Simulation summary

## Sr$_4$IrAu in P4/mmm, #123
HISS results
calculated band-gap energy: 0.00 eV

## Ba3In2As3P in C2, at 4 GPa
HISS results
calculated band-gap energy: 1.77 eV

## Mg2Sn2P3As in C2, +2.25% biaxial strain in the (001) plane, other dimensions held
DFT-HSE06 results
average nearest-neighbour interatomic distance: 2.567 angstrom
distance from arsenic to the closest atom in its first coordination shell: 2.621 angstrom
distance from arsenic to the furthest atom in its first coordination sphere: 2.671 angstrom

## SrCaYAgSe$_4$ in P2/m, #10
PBE0 results
calculated minimum direct band gap: 2.936 eV

## YRh$_2$AlGa in Fmm2, #42
PBEsol+DMFT results
largest long-lived d-shell local moment in the paramagnetic state: 0.039 μ_B
largest unscreened (instantaneous) d-shell local moment: 1.157 μ_B
mass enhancement m*/m: 1.032

## TlHSiF$_6$ in P1, #1
DFT-PBEsol results
formation energy from the elements: -2.55 eV/atom

## W$_2$CuPd$_3$ in Pmm2, #25
WC results
density of states N(E) averaged over approximately E$_F$ ± 0.2 eV: 0.563 states/eV per atom

## FeGa in Pm-3m, #221
rSCAN results
magnetic moment: 1.11 μB/atom